Simulation summary

DFT-r2SCAN run on Al8Fe4Dy (I4/mmm) finished: ρλ figure of merit along the worst transport axis = 26.0 ×10⁻¹⁶ Ω m², current spin polarisation P = 18 %
DFT-r2SCAN run on Pt2Sr2Ba (P4/mbm) finished: ρλ figure of merit along the worst transport axis = 70.7 ×10⁻¹⁶ Ω m²
DFT-r2SCAN run on Al6Au12La (R-3m) finished: ρλ figure of merit along the worst transport axis = 22.8 ×10⁻¹⁶ Ω m²
r2SCAN+rVV10 run on La6Ge2SiTe3 (C2/m) finished: ρλ figure of merit along the worst transport axis = 292 ×10⁻¹⁶ Ω m²